Computed values

1. slab model of the antipolar orthorhombic Pbca ZrO2 (100) surface (free-standing, 6 cation layers), planes indexed using lattice constants 10.1, 5.3, 5.1 Å, after adsorption of 1 HCl on each face of the 27 Å² cell: HSE06 on r²SCAN+rVV10 geometries (remark: not checked against measurements; sensitive to the arrangement of H) absolute vacuum-level difference between the two surfaces 0.00 eV, Δ(E_vac − E_VBM) relative to the bare film (bulk VBM, mean of the two faces) 0.64 eV
2. unsupported 6-cation-layer Hf0.5Zr0.5O2 (100) slab cleaved from the monoclinic P21/c phase, ordering: alternating Hf/Zr planes, surface substitution: O → NH, 2 per face per cell, cell area: 27 Å²: r²SCAN on r²SCAN+rVV10 geometries (remark: not checked against measurements; sensitive to the arrangement of H) absolute vacuum-level difference between the two surfaces 0.00 eV
3. Pbcn HfO2 (111) slab in vacuum (5 cation layers), planes indexed using lattice constants 4.9, 5.7, 5.2 Å, after adsorption of 1 HF on each face of the 48 Å² cell: r²SCAN+rVV10 (remark: not checked against measurements; sensitive to the arrangement of H) absolute vacuum-level difference between the two surfaces 0.00 eV, Δ(E_vac − E_VBM) relative to the bare film (bulk VBM, mean of the two faces) 0.18 eV